Relaxed structures from a DFT study of F on Se's site in Zn4SeS3 (P-43m)

They can include metastable forms and reference structures, such as a clean host or a free molecule. Learned potentials proposed many of the starting structures, and made any amorphous part.

A periodic cell (FS18Se5Zn24, charge +1), relaxed in r2SCAN:
48
Lattice="-5.4591 -5.4591 5.4591 -5.4591 5.4591 5.4591 -5.4591 0 -10.9182" pbc="T T T"
Zn -6.876 1.379 -6.852
S -8.202 -2.736 -5.501
Se -5.467 0.003 -5.458
S -8.213 2.753 -5.459
Zn -6.853 -1.401 -4.065
Zn -9.536 1.398 -4.058
Zn -9.331 -3.876 -3.888
S -10.936 2.811 -2.818
S -10.94 -2.747 -2.746
S -8.206 -0.012 -2.749
S -2.727 -0.018 -2.705
S -5.471 2.712 -2.731
Zn -6.853 -4.078 -1.397
Zn -9.513 -1.407 -1.39
Zn -4.095 -1.406 -1.409
Zn -12.283 1.432 -1.446
Zn -6.872 1.376 -1.397
Zn -9.547 4.053 -1.394
F -0.437 -0.08 -0.069
S -8.19 -2.756 -0.003
Se -10.92 0.015 -0.033
Se -5.484 -0.032 0.021
S -8.202 2.725 -0.017
Zn -1.403 -1.315 1.276
Zn -9.513 -4.068 1.414
Zn -12.282 -1.392 1.379
Zn -6.867 -1.45 1.435
Zn -9.512 1.39 1.396
Zn -4.099 1.394 1.395
Zn -6.892 4.079 1.369
S -13.663 -0.027 2.705
S -8.193 -0.017 2.731
S -2.72 0.006 2.69
S -10.932 2.709 2.718
S -5.508 2.744 2.734
S -5.484 -2.825 2.795
Zn -3.951 3.922 3.903
Zn -9.506 -1.434 4.049
Zn -4.084 -1.401 4.012
Zn -6.885 1.376 4.069
Zn -6.856 -4.182 4.154
Se -10.906 -0.024 5.445
Se -5.451 -0.006 5.444
S -8.193 2.742 5.441
S -8.172 -2.776 5.476
Zn -6.859 -1.394 6.829
Zn -9.539 1.412 6.836
S -8.203 0.015 8.19

A periodic cell (FS18Se5Zn24, charge -1), relaxed in r2SCAN with forces of up to 0.15 eV/Å left:
48
Lattice="-5.4591 -5.4591 5.4591 -5.4591 5.4591 5.4591 -5.4591 0 -10.9182" pbc="T T T"
Zn -6.812 1.433 -6.942
Zn -9.512 -1.432 -6.835
S -8.108 -2.715 -5.504
Se -5.438 -0.005 -5.512
S -8.122 2.729 -5.497
Zn -9.463 -4.495 -4.516
Zn -6.833 -1.391 -4.091
Zn -9.474 1.413 -4.144
Zn -12.277 -1.449 -4.024
S -10.814 -2.906 -2.927
S -10.872 2.833 -2.868
S -8.191 -0.014 -2.764
S -2.768 -0.033 -2.762
S -13.577 -0.004 -2.717
S -5.429 2.691 -2.723
Zn -9.544 -1.505 -1.524
Zn -12.243 1.481 -1.502
Zn -6.836 -4.067 -1.401
Zn -4.073 -1.409 -1.387
Zn -6.865 1.358 -1.404
Zn -9.461 4.082 -1.448
Zn -14.839 -0.745 -0.744
F -1.074 -0.066 -0.06
Se -10.893 -0.036 -0.098
S -8.179 -2.732 -0.018
Se -5.458 -0.003 0.046
S -8.185 2.709 -0.015
Zn -1.526 -1.374 1.349
Zn -9.514 -4.08 1.362
Zn -12.272 -1.428 1.391
Zn -6.848 -1.443 1.435
Zn -9.523 1.353 1.355
Zn -6.836 3.991 1.444
Zn -4.147 1.49 1.518
S -13.562 -0.009 2.727
S -8.189 -0.012 2.732
S -2.773 0.01 2.742
S -10.902 2.715 2.706
S -5.493 -2.829 2.813
S -5.44 2.854 2.875
Zn -6.83 1.425 4.034
Zn -7.002 -4.105 4.11
Zn -9.532 -1.392 4.075
S -8.239 -2.717 5.504
Se -10.933 -0.021 5.491
Se -5.464 -0.019 5.45
S -8.247 2.668 5.458
Zn -9.512 1.326 6.916

A periodic cell (FS18Se5Zn24, atomic moments summing to 0.5 μB), relaxed in r2SCAN with forces of up to 0.10 eV/Å left:
48
Lattice="-5.4591 -5.4591 5.4591 -5.4591 5.4591 5.4591 -5.4591 0 -10.9182" pbc="T T T"
Zn -6.836 1.41 -6.899
S -8.177 -2.757 -5.512
Se -5.463 -0.015 -5.476
S -8.167 2.736 -5.478
Zn -9.52 -4.31 -4.332
Zn -6.871 -1.426 -4.084
Zn -9.499 1.399 -4.096
Zn -12.304 -1.428 -4.046
S -10.865 -2.865 -2.876
S -8.194 -0.017 -2.754
S -10.9 2.81 -2.83
S -13.633 0.009 -2.732
S -2.746 -0.025 -2.72
S -5.451 2.709 -2.735
Zn -9.53 -1.481 -1.485
Zn -12.271 1.442 -1.478
Zn -6.87 -4.082 -1.413
Zn -4.11 -1.393 -1.396
Zn -6.868 1.376 -1.403
Zn -9.498 4.064 -1.414
Zn -14.991 -1.152 -1.163
Se -10.901 -0.027 -0.076
S -8.195 -2.749 -0.013
F -0.685 -0.024 -0.017
S -8.186 2.719 -0.002
Se -5.483 0.001 0.053
Zn -1.465 -1.344 1.339
Zn -9.517 -4.078 1.392
Zn -12.292 -1.405 1.382
Zn -6.875 -1.445 1.433
Zn -9.524 1.368 1.373
Zn -6.854 4.043 1.417
Zn -4.125 1.463 1.479
S -13.642 -0.019 2.692
S -8.191 -0.004 2.738
S -2.755 0.015 2.721
S -10.928 2.705 2.715
S -5.489 -2.813 2.797
S -5.438 2.857 2.858
Zn -6.935 -4.122 4.129
Zn -9.523 -1.413 4.064
Zn -4.068 -1.417 4.055
Zn -6.853 1.418 4.054
Se -5.466 -0.012 5.449
S -8.218 2.734 5.442
S -8.216 -2.744 5.496
Se -10.922 -0.014 5.463
Zn -9.52 1.387 6.865

A periodic cell (FS18Se5Zn24, charge +1), relaxed in r2SCAN:
48
Lattice="-5.4591 -5.4591 5.4591 -5.4591 5.4591 5.4591 -5.4591 0 -10.9182" pbc="T T T"
Zn -6.894 1.371 -6.851
S -8.205 -2.757 -5.502
Se -5.479 -0.012 -5.463
S -8.235 2.751 -5.463
Zn -6.861 -1.416 -4.067
Zn -9.544 1.374 -4.07
Zn -9.333 -3.876 -3.877
S -8.212 -0.026 -2.751
S -10.943 2.784 -2.825
S -10.955 -2.759 -2.746
S -2.732 -0.047 -2.71
S -5.471 2.692 -2.74
Zn -12.293 1.407 -1.452
Zn -6.86 -4.108 -1.398
Zn -9.517 -1.42 -1.392
Zn -4.116 -1.43 -1.42
Zn -6.875 1.362 -1.405
Zn -9.563 4.04 -1.406
F -0.389 -0.164 -0.129
S -8.197 -2.776 -0.012
Se -5.495 -0.05 0.018
Se -10.927 -0.004 -0.035
S -8.219 2.704 -0.032
Zn -1.401 -1.345 1.261
Zn -9.513 -4.091 1.409
Zn -6.873 -1.476 1.428
Zn -12.292 -1.41 1.379
Zn -9.517 1.37 1.394
Zn -4.109 1.378 1.395
Zn -6.905 4.048 1.355
S -13.673 -0.042 2.698
S -8.198 -0.042 2.725
S -2.717 -0.011 2.674
S -10.949 2.683 2.711
S -5.518 2.73 2.73
S -5.481 -2.84 2.791
Zn -4.025 3.958 3.946
Zn -9.504 -1.463 4.049
Zn -4.079 -1.417 4.007
Zn -6.845 -4.215 4.134
Zn -6.895 1.36 4.056
Se -10.906 -0.05 5.444
Se -5.468 -0.033 5.436
S -8.204 2.727 5.429
S -8.167 -2.818 5.465
Zn -6.883 -1.419 6.827
Zn -9.539 1.394 6.832
S -8.222 -0.007 8.193

A periodic cell (FS18Se5Zn24, charge +1), relaxed in r2SCAN:
48
Lattice="-5.4591 -5.4591 5.4591 -5.4591 5.4591 5.4591 -5.4591 0 -10.9182" pbc="T T T"
Zn -6.911 1.416 -6.845
S -8.189 -2.725 -5.498
Se -5.477 0.028 -5.46
S -8.259 2.784 -5.466
Zn -6.847 -1.39 -4.06
Zn -9.523 1.395 -4.06
Zn -9.293 -3.827 -3.84
S -10.934 2.79 -2.813
S -10.947 -2.73 -2.728
S -8.201 -0.012 -2.739
S -2.729 -0.04 -2.722
S -5.471 2.718 -2.733
Zn -12.304 1.418 -1.457
Zn -6.838 -4.075 -1.389
Zn -9.508 -1.399 -1.376
Zn -4.102 -1.405 -1.407
Zn -6.876 1.39 -1.402
Zn -9.563 4.061 -1.394
S -8.184 -2.757 0.001
Se -10.925 0.021 -0.026
Se -5.482 -0.014 0.02
S -8.214 2.73 -0.023
Zn -9.51 -4.06 1.42
Zn -6.856 -1.451 1.427
Zn -12.299 -1.402 1.373
Zn -9.512 1.393 1.401
Zn -4.08 1.401 1.408
Zn -6.88 4.049 1.367
S -13.654 -0.025 2.723
S -8.197 -0.035 2.722
S -2.696 -0.004 2.678
S -10.931 2.714 2.717
S -5.5 2.733 2.733
S -5.457 -2.813 2.784
Zn -4.073 -1.39 4.024
Zn -6.887 1.373 4.042
Zn -4.154 4.065 4.048
Zn -6.844 -4.182 4.089
Zn -9.497 -1.451 4.057
F -5.75 5.214 5.206
S -8.192 2.735 5.425
S -8.143 -2.803 5.466
Se -10.896 -0.029 5.45
Se -5.466 -0.002 5.451
Zn -6.855 4.092 6.736
Zn -6.887 -1.394 6.849
Zn -9.514 1.405 6.843
S -8.239 -0.005 8.218

A periodic cell (FS18Se5Zn24, atomic moments summing to 0.5 μB), relaxed in r2SCAN with forces of up to 0.11 eV/Å left:
48
Lattice="-5.4591 -5.4591 5.4591 -5.4591 5.4591 5.4591 -5.4591 0 -10.9182" pbc="T T T"
S -8.114 0.011 -8.215
Zn -9.45 -1.396 -6.852
Zn -6.83 1.441 -6.848
S -8.148 -2.737 -5.457
Se -5.432 0.013 -5.451
Se -10.886 -0.013 -5.446
S -8.196 2.776 -5.448
Zn -9.565 -4.219 -4.213
Zn -6.832 -1.399 -4.06
Zn -9.479 1.393 -4.059
Zn -12.276 -1.414 -4.006
S -10.856 -2.778 -2.755
S -10.87 2.787 -2.782
S -13.638 0.007 -2.678
S -8.153 0.001 -2.715
S -2.693 -0.022 -2.698
Zn -6.808 -4.072 -1.386
Zn -9.488 -1.43 -1.407
Zn -4.051 -1.411 -1.384
Zn -12.267 1.445 -1.418
Zn -6.821 1.396 -1.378
Zn -9.473 4.087 -1.398
Zn -15.041 -1.27 -1.269
S -8.148 -2.747 0.018
Se -10.882 -0.002 -0.02
Se -5.43 -0.01 0.046
S -8.165 2.728 0.011
Zn -9.477 -4.075 1.423
Zn -12.278 -1.383 1.416
Zn -6.819 -1.442 1.445
Zn -9.485 1.373 1.406
Zn -6.83 4.052 1.411
Zn -4.043 1.421 1.451
S -10.876 -2.736 2.743
S -13.602 0.012 2.736
S -10.885 2.722 2.727
S -5.415 -2.786 2.805
S -8.151 -0.019 2.757
S -5.42 2.78 2.794
Zn -6.781 -4.172 4.135
Zn -9.459 -1.442 4.094
Zn -6.821 1.399 4.074
F -5.891 5.119 5.146
S -8.106 -2.789 5.497
Se -10.861 -0.024 5.479
S -8.153 2.732 5.47
Zn -6.786 4.116 6.775
Zn -9.477 1.398 6.879

A periodic cell (FS18Se5Zn24, atomic moments summing to 0.5 μB), relaxed in r2SCAN:
48
Lattice="-5.4591 -5.4591 5.4591 -5.4591 5.4591 5.4591 -5.4591 0 -10.9182" pbc="T T T"
F -5.336 -0.152 -10.207
Zn -6.8 -1.364 -9.449
S -8.185 -0.007 -8.162
Zn -9.528 -1.431 -6.847
Zn -6.954 1.455 -6.79
S -8.336 2.851 -5.475
S -8.271 -2.842 -5.432
Se -10.928 -0.031 -5.444
Se -5.531 -0.015 -5.444
Zn -6.903 -1.472 -4.05
Zn -9.527 1.404 -4.069
Zn -9.575 -4.158 -3.979
Zn -4.069 1.351 -4.047
S -10.954 -2.777 -2.708
S -2.721 -0.053 -2.746
S -8.213 -0.03 -2.74
S -10.923 2.704 -2.698
S -5.466 2.695 -2.727
Zn -9.525 -1.438 -1.391
Zn -4.061 -1.413 -1.4
Zn -12.334 1.359 -1.395
Zn -6.873 1.361 -1.406
Zn -9.545 4.049 -1.365
S -8.188 -2.776 0.007
Se -10.923 -0.038 0.01
Se -5.465 -0.025 0.013
S -8.2 2.696 0
Zn -12.343 -1.428 1.409
Zn -6.862 -1.438 1.418
Zn -9.513 1.355 1.414
Zn -4.037 1.392 1.394
Zn -6.85 4.028 1.379
S -5.416 -2.767 2.711
S -10.921 2.693 2.741
S -5.456 2.727 2.73
S -13.648 -0.039 2.772
S -8.178 -0.036 2.752
Zn -6.593 -4.346 4.036
Zn -6.835 1.386 4.05
Zn -9.444 -1.516 4.082
Zn -12.288 1.347 4.091
S -8.052 -2.895 5.416
Se -10.842 -0.055 5.456
S -8.093 2.796 5.454
Zn -9.45 1.424 6.817
Zn -6.886 -1.452 6.863
S -8.208 -0.012 8.186
Zn -9.808 -1.13 9.558

A periodic cell (FS18Se5Zn24, charge -1), relaxed in r2SCAN with forces of up to 0.13 eV/Å left:
48
Lattice="-5.4591 -5.4591 5.4591 -5.4591 5.4591 5.4591 -5.4591 0 -10.9182" pbc="T T T"
Zn -6.773 1.413 -6.969
Zn -9.492 -1.429 -6.853
S -8.107 -2.749 -5.538
Se -5.411 -0.021 -5.531
S -8.081 2.704 -5.531
Zn -9.437 -4.629 -4.674
Zn -9.442 1.415 -4.165
Zn -12.243 -1.455 -4.052
Zn -6.827 -1.414 -4.13
S -10.8 -2.915 -2.955
S -10.851 2.824 -2.887
S -13.549 0.007 -2.781
S -8.157 -0.014 -2.789
S -2.746 -0.027 -2.784
Zn -9.53 -1.515 -1.568
Zn -12.222 1.464 -1.527
Zn -9.435 4.084 -1.475
Zn -4.054 -1.404 -1.411
Zn -6.822 1.362 -1.431
Zn -14.884 -0.888 -0.925
S -8.164 -2.739 -0.057
Se -10.858 -0.036 -0.121
Se -5.423 0.006 0.038
F -1.093 0.039 0.006
S -8.147 2.716 -0.04
Zn -9.499 -4.076 1.33
Zn -12.252 -1.43 1.35
Zn -1.494 -1.367 1.342
Zn -9.492 1.36 1.327
Zn -6.832 -1.45 1.395
Zn -6.808 4.012 1.421
Zn -4.096 1.512 1.49
S -10.86 -2.752 2.704
S -13.558 -0.015 2.668
S -8.143 0.009 2.699
S -2.763 0.012 2.723
S -10.88 2.716 2.678
S -5.472 -2.816 2.783
S -5.391 2.892 2.877
Zn -9.496 -1.373 4.034
Zn -12.288 1.385 4.008
Zn -6.798 1.443 4.027
Zn -6.977 -4.091 4.076
Se -10.915 -0.015 5.447
Se -5.437 -0.009 5.427
S -8.214 2.692 5.434
S -8.217 -2.695 5.465
Zn -9.499 1.343 6.873

A periodic cell (FS18Se5Zn24, charge +1), relaxed in r2SCAN:
48
Lattice="-5.4591 -5.4591 5.4591 -5.4591 5.4591 5.4591 -5.4591 0 -10.9182" pbc="T T T"
Zn -6.878 1.371 -6.851
S -8.205 -2.739 -5.503
S -8.209 2.74 -5.456
Se -5.469 -0.001 -5.45
Zn -6.869 -1.402 -4.063
Zn -9.546 1.394 -4.054
Zn -9.335 -3.865 -3.875
S -10.95 2.806 -2.825
S -10.952 -2.74 -2.736
S -8.212 -0.011 -2.744
S -2.734 -0.033 -2.71
S -5.477 2.713 -2.735
Zn -12.295 1.431 -1.457
Zn -6.863 -4.071 -1.401
Zn -9.517 -1.406 -1.385
Zn -4.106 -1.414 -1.415
Zn -6.881 1.385 -1.4
Zn -9.563 4.044 -1.398
S -8.198 -2.757 -0.001
Se -10.924 0.023 -0.036
Se -5.497 -0.031 0.013
F -0.497 -0.02 -0.018
S -8.211 2.727 -0.017
Zn -1.425 -1.307 1.281
Zn -9.513 -4.068 1.423
Zn -6.866 -1.46 1.434
Zn -12.286 -1.391 1.377
Zn -9.516 1.393 1.399
Zn -4.097 1.384 1.391
Zn -6.888 4.071 1.366
S -13.668 -0.034 2.712
S -8.2 -0.027 2.724
S -2.737 0.001 2.704
S -10.944 2.709 2.712
S -5.51 2.728 2.725
S -5.486 -2.825 2.799
Zn -3.902 3.872 3.853
Zn -9.518 -1.433 4.049
Zn -4.09 -1.407 4.021
Zn -6.879 -4.175 4.15
Zn -6.902 1.379 4.061
Se -10.915 -0.015 5.442
Se -5.464 0.001 5.437
S -8.202 2.745 5.438
S -8.19 -2.771 5.473
Zn -6.862 -1.402 6.815
Zn -9.543 1.419 6.836
S -8.199 0.01 8.169

A periodic cell (FS36Se11Zn48, charge +1), relaxed in r2SCAN:
96
Lattice="5.4591 10.9182 5.4591 5.4591 5.4591 -10.9182 -5.4591 10.9182 -5.4591" pbc="T T T"
Zn 1.382 14.968 -12.323
Zn 4.059 23.204 -12.308
S 2.77 8.145 -10.905
Se 0.014 10.94 -10.946
S 2.723 13.649 -10.934
S -2.721 13.653 -10.933
Se 0.015 16.374 -10.91
S 2.74 19.112 -10.915
Zn 4.064 9.538 -9.546
Zn 1.408 12.32 -9.52
Zn -1.398 14.974 -9.528
Zn 4.047 14.979 -9.53
Zn 1.412 17.782 -9.509
Zn 4.08 20.437 -9.509
Zn 6.858 23.228 -9.504
S 5.451 24.651 -8.279
S 2.772 5.473 -8.23
S -0.005 8.198 -8.187
S 5.447 8.188 -8.192
S -2.735 10.941 -8.176
S 2.741 10.915 -8.202
S 5.453 13.646 -8.207
S 0.01 13.659 -8.19
S 2.744 16.391 -8.186
S 0.014 19.119 -8.19
S 5.479 19.11 -8.177
S 2.753 21.853 -8.198
Zn 1.419 9.511 -6.875
Zn -1.355 12.32 -6.856
Zn 4.059 12.325 -6.867
Zn 1.415 14.995 -6.859
Zn 6.84 14.968 -6.879
Zn 1.419 20.455 -6.867
Zn 4.084 23.283 -6.903
Zn 4.064 6.837 -6.837
Zn 6.872 9.536 -6.842
Zn 9.536 17.656 -6.776
Zn 4.074 17.789 -6.849
Zn 6.893 20.418 -6.841
S 2.746 8.191 -5.464
Se 0.035 10.925 -5.466
Se 5.473 10.941 -5.465
S -2.723 13.648 -5.475
S 2.736 13.657 -5.462
S 8.213 13.672 -5.492
F 10.508 16.323 -5.524
Se 0.008 16.394 -5.461
Se 5.474 16.384 -5.46
S 2.734 19.121 -5.454
Se 0.02 5.44 -5.442
S -2.727 8.204 -5.443
Zn 9.535 15.074 -4.194
Zn 1.418 6.861 -4.058
Zn -1.354 9.534 -4.07
Zn 4.08 9.53 -4.064
Zn 1.427 12.326 -4.05
Zn 6.888 12.336 -4.064
Zn -1.362 14.993 -4.054
Zn 4.067 14.987 -4.069
Zn 1.419 17.776 -4.057
Zn 4.078 20.453 -4.081
Zn 6.854 17.784 -4.047
Zn -3.868 12.517 -3.871
S 2.735 5.447 -2.734
S -2.72 5.459 -2.726
S 0.013 8.199 -2.736
S -2.726 10.911 -2.738
S 2.754 10.927 -2.728
S 0.017 13.649 -2.724
S 5.478 13.663 -2.745
S -2.723 16.374 -2.738
S 2.742 16.385 -2.722
S -0.02 19.118 -2.725
Zn 1.538 20.285 -1.55
Zn 1.385 4.062 -1.419
Zn -1.393 6.871 -1.411
Zn 4.066 6.865 -1.42
Zn 1.413 9.538 -1.403
Zn -1.37 12.327 -1.375
Zn 4.083 12.339 -1.408
Zn 1.429 14.972 -1.389
Zn 6.881 14.986 -1.428
Zn 4.088 17.757 -1.388
Se 0.01 5.472 -0.013
S 2.739 8.191 -0.013
Se 0.017 10.921 0.016
Se 5.471 10.927 -0.012
S 2.757 13.646 0.015
Se 0.021 16.371 0.002
Zn 1.412 6.867 1.397
Zn 4.053 9.532 1.364
Zn 1.422 12.325 1.416
Zn 6.856 12.335 1.377
Zn 4.083 14.95 1.44
S 2.752 10.899 2.746
S 5.454 13.568 2.799

A periodic cell (FS36Se11Zn48, charge -1), relaxed in r2SCAN:
96
Lattice="5.4591 10.9182 5.4591 5.4591 5.4591 -10.9182 -5.4591 10.9182 -5.4591" pbc="T T T"
Zn 1.419 15.014 -12.355
S 2.738 13.653 -10.956
S 2.724 19.112 -10.95
Se -0.013 10.965 -10.94
Se 0.005 16.391 -10.937
Zn 4.046 20.448 -9.552
Zn 4.103 9.466 -9.514
Zn 1.432 12.327 -9.542
Zn -1.384 14.981 -9.533
Zn 4.053 14.979 -9.543
Zn 1.41 17.788 -9.53
Zn 6.842 17.799 -9.532
S 5.536 8.021 -8.38
S 5.436 24.66 -8.274
S -0.013 8.211 -8.174
S 2.746 10.901 -8.216
S -2.704 10.959 -8.169
S 5.444 13.641 -8.211
S 0.06 13.686 -8.208
S 2.747 16.4 -8.197
S 0.016 19.116 -8.185
S 5.445 19.133 -8.197
S 2.733 21.854 -8.204
Zn 6.826 9.418 -6.995
Zn 4.108 6.875 -6.935
Zn 1.407 9.536 -6.857
Zn 4.055 12.302 -6.873
Zn -1.359 12.372 -6.894
Zn 6.84 14.973 -6.879
Zn 1.413 20.463 -6.851
Zn 6.846 20.469 -6.861
Zn 4.071 23.297 -6.908
Zn 1.416 15.021 -6.843
Zn 9.399 17.733 -6.833
Zn 4.053 17.811 -6.845
S 2.724 2.739 -5.462
S 2.753 8.175 -5.493
Se 0.012 10.932 -5.457
Se 5.464 10.854 -5.526
S 8.133 13.608 -5.486
S -2.66 13.677 -5.471
S 2.741 13.652 -5.464
F 9.787 16.327 -5.513
Se 5.452 16.39 -5.463
Se -0.006 5.445 -5.436
S -2.709 8.222 -5.431
Se 0.062 16.442 -5.403
S 2.73 19.14 -5.438
S 8.146 19.134 -5.45
Zn -4.027 11.873 -4.529
Zn 1.437 6.844 -4.072
Zn 4.065 9.5 -4.078
Zn 1.412 12.319 -4.055
Zn 6.824 12.275 -4.093
Zn -1.366 14.997 -4.068
Zn 4.05 15.002 -4.053
Zn 9.39 15.003 -4.114
Zn -1.362 9.497 -4.02
Zn 6.833 17.796 -4.041
Zn 4.052 20.482 -4.037
Zn 1.364 17.927 -3.933
S -2.734 5.474 -2.735
S 2.757 5.453 -2.723
S 0.062 8.173 -2.717
S -2.685 10.912 -2.726
S 2.747 10.908 -2.734
S 5.444 13.632 -2.746
S 0.032 13.667 -2.721
S -2.71 16.377 -2.729
S 2.734 16.416 -2.72
S 8.149 16.388 -2.711
S -0.015 2.663 -2.646
S 0.053 19.28 -2.558
Zn 1.437 4.039 -1.375
Zn -1.374 6.85 -1.416
Zn 4.091 6.85 -1.38
Zn 1.438 9.512 -1.374
Zn -1.393 12.322 -1.425
Zn 4.059 12.307 -1.388
Zn 1.419 15.01 -1.39
Zn 6.832 14.964 -1.4
Zn -1.365 17.828 -1.437
Zn 4.045 17.808 -1.359
Zn 1.456 21.073 -0.783
Se 0.012 5.45 -0.002
S 2.764 8.184 0.02
Se 0.008 10.923 -0.01
Se 5.461 10.922 0.016
S 2.742 13.659 0.008
Se -0.001 16.4 -0.004
Zn 1.417 6.849 1.4
Zn 6.873 12.308 1.427
Zn 4.08 14.951 1.45
Zn 1.411 17.819 1.377
Zn 4.106 9.485 1.451
S 2.686 10.905 2.684

A periodic cell (FS36Se11Zn48, atomic moments summing to 0.5 μB), relaxed in r2SCAN:
96
Lattice="5.4591 10.9182 5.4591 5.4591 5.4591 -10.9182 -5.4591 10.9182 -5.4591" pbc="T T T"
S 2.734 10.928 -13.641
Zn 1.398 14.984 -12.336
S 2.71 8.193 -10.896
Se -0.011 10.952 -10.933
S 2.729 13.655 -10.937
Se 0.012 16.39 -10.928
S 2.716 19.111 -10.943
Se 5.454 21.853 -10.917
Zn 4.098 9.499 -9.527
Zn 1.419 12.322 -9.524
Zn -1.386 14.991 -9.525
Zn 4.05 14.987 -9.529
Zn 1.405 17.788 -9.515
Zn 6.86 17.79 -9.515
Zn 4.046 20.436 -9.539
S 5.518 8.07 -8.336
S 5.435 24.647 -8.267
S 2.72 5.49 -8.198
S -0.015 8.216 -8.174
S 2.745 10.904 -8.211
S -2.72 10.958 -8.161
S 5.443 13.647 -8.201
S 0.042 13.684 -8.196
S 2.74 16.401 -8.184
S 8.176 16.37 -8.179
S 5.454 19.124 -8.19
S 2.732 21.856 -8.206
Zn 6.844 9.459 -6.952
Zn 4.103 6.875 -6.899
Zn 1.411 9.529 -6.863
Zn 4.049 12.313 -6.863
Zn -1.354 12.356 -6.879
Zn 6.818 14.982 -6.867
Zn 6.854 20.449 -6.856
Zn 1.408 20.464 -6.858
Zn 4.063 23.286 -6.897
Zn 1.412 15.02 -6.838
Zn 9.452 17.727 -6.792
Zn 4.048 17.815 -6.845
S 2.726 2.747 -5.46
S 2.752 8.18 -5.487
Se 0.012 10.931 -5.462
Se 5.47 10.885 -5.514
S -2.719 13.647 -5.491
S 2.734 13.656 -5.456
S 8.171 13.664 -5.483
Se 5.44 16.399 -5.459
F 10.22 16.373 -5.474
Se -0.001 5.455 -5.448
S -2.727 8.217 -5.424
Se 0.026 16.42 -5.408
S 2.716 19.138 -5.438
Zn -4.051 12.071 -4.332
Zn 1.429 6.857 -4.068
Zn 4.067 9.518 -4.078
Zn 6.848 12.302 -4.095
Zn -1.409 14.978 -4.073
Zn 4.048 14.999 -4.054
Zn 9.454 15.045 -4.126
Zn -1.359 9.513 -4.041
Zn 1.411 12.323 -4.049
Zn 6.823 17.798 -4.044
Zn 1.382 17.868 -3.974
Zn 4.053 20.47 -4.049
S -2.73 10.902 -2.754
S 5.46 13.649 -2.751
S 2.748 5.463 -2.722
S 0.043 8.188 -2.721
S 5.467 8.204 -2.727
S 2.751 10.924 -2.731
S -0.001 13.656 -2.733
S -2.714 16.389 -2.731
S 2.724 16.403 -2.712
S 0.054 19.25 -2.584
Zn 1.4 4.062 -1.408
Zn -1.38 6.868 -1.405
Zn 4.086 6.863 -1.38
Zn 1.426 9.533 -1.383
Zn -1.416 12.323 -1.424
Zn 4.067 12.333 -1.393
Zn 1.395 14.991 -1.396
Zn 6.851 14.981 -1.419
Zn -1.38 17.815 -1.408
Zn 4.047 17.798 -1.374
Zn 1.403 20.712 -1.13
Se 0.018 5.472 0
S 2.763 8.206 0.022
Se -0.002 10.931 -0.005
Se 5.463 10.93 0.011
S 2.737 13.662 0.009
Zn 1.419 6.868 1.405
Zn 4.095 9.517 1.442
Zn 6.87 12.323 1.413
Zn 4.079 14.958 1.44
Zn 1.404 17.789 1.404
S 5.443 13.582 2.803

A periodic cell (FS18Se5Zn24, charge +1), relaxed in r2SCAN:
48
Lattice="-5.4591 -5.4591 5.4591 -5.4591 5.4591 5.4591 -5.4591 0 -10.9182" pbc="T T T"
S -8.156 0.018 -8.213
Zn -6.881 1.428 -6.832
S -8.221 -2.764 -5.49
Se -5.477 0.012 -5.441
S -8.228 2.784 -5.448
Zn -9.515 -4.06 -4.069
Zn -6.874 -1.421 -4.061
Zn -9.508 1.394 -4.055
Zn -12.324 -1.388 -4.048
S -10.936 -2.772 -2.767
S -10.904 2.783 -2.778
S -8.192 -0.014 -2.734
S -2.693 -0.019 -2.691
S -5.455 2.724 -2.725
Zn -6.873 -4.065 -1.43
Zn -9.512 -1.43 -1.413
Zn -4.093 -1.388 -1.396
Zn -12.299 1.425 -1.435
Zn -6.869 1.398 -1.399
Zn -9.531 4.075 -1.379
S -8.187 -2.755 -0.002
Se -10.906 0.008 -0.036
Se -5.47 0.01 0.031
S -8.187 2.744 -0.003
Zn -9.503 -4.063 1.425
Zn -12.283 -1.389 1.394
Zn -6.863 -1.429 1.411
Zn -1.381 -1.366 1.375
Zn -9.507 1.399 1.394
Zn -4.077 1.428 1.431
Zn -6.848 4.075 1.376
S -13.683 -0.02 2.686
S -8.184 -0.012 2.729
S -10.919 2.723 2.721
S -5.44 -2.774 2.763
S -5.474 2.781 2.772
Zn -4.053 -1.388 4.045
Zn -6.856 -4.069 4.068
Zn -9.5 -1.421 4.058
Zn -6.868 1.393 4.052
Se -10.9 0.011 5.435
S -8.149 2.782 5.441
F -5.458 5.447 5.448
S -8.153 -2.766 5.482
Se -5.458 0.005 5.457
Zn -9.498 1.427 6.83
S -8.221 0.018 8.209
Zn -9.545 -1.36 9.542
